Computed values

Hf$_{4}$AuGeN$_{2}$ in No. 187
functional: r²SCAN
unscreened Drude ħω_p: 3.78 eV
minimum unscreened plasma energy over polarizations: 2.14 eV
lowest plasmon energy: 15.60 eV
plasmonic figure of merit −ε′/ε″ at 633 nm: 0.26
solar absorptivity of the opaque material: 39 %
T$_{vis}$ of a 10 nm film: 25 %

Ra$_{3}$Mn$_{2}$RuO$_{9}$ in No. 160
functional: r²SCAN+U
net spin moment: 0.00 Bohr magnetons per atom